Simulation summary

BeHI (Cmc2<sub>1</sub>) by r2SCAN+rVV10 -> maximum Brillouin figure of merit n⁷p²/(ρv) 972 10⁻⁹ m² s/kg, orientation-averaged dn/dp 64.68 10⁻³ per GPa, maximum stress-optic constant C 24.76 per TPa, highest AO figure of merit for longitudinal acoustic waves 153.47 10⁻¹⁵ s³/kg
α-OTi by DFT (r2SCAN) (remark: the magnetic order is undecided) -> magnetic moment 0.0 μB/atom
N<sub>3</sub>NbTa<sub>2</sub> (P-62m) by DFT (r2SCAN) -> ρ<sub>calc</sub> 12.09 g/cm3, cohesive energy per atom 7.48 eV atom⁻¹, N(E<sub>F</sub>) 0.10 per eV per atom
As<sub>2</sub>KPd<sub>2</sub>Y (P6<sub>3</sub>/mmc) by DFT (r2SCAN) -> magnetic moment 0.0 μB/atom
Li3B4 (R-3m) by r2SCAN+rVV10 -> magnetic moment 0.0 μB/atom
B1 SbTm by PBEsol, quasi-harmonic to first order -> mean linear CTE (300–1000 K, PBEsol) 10.3 10⁻⁶/K, mean linear thermal expansivity at room temperature calculated with the PBEsol functional 10.1 10⁻⁶/K, GGA-PBEsol mean Grüneisen coefficient at room temperature 1.40; vs measured: Grüneisen parameter = -1.4 (single crystal, crystal-field Schottky contribution, below 10 K, not lattice value, thermal expansion)
Br<sub>3</sub>HS<sub>3</sub>Zr<sub>2</sub> (Cm) by r2SCAN+rVV10 -> E<sub>form</sub> -1.4 eV atom⁻¹
CaO<sub>3</sub>Pb<sub>2</sub> (I4/mmm) by DFT (r2SCAN) -> calculated E<sub>gap</sub> 1.7 eV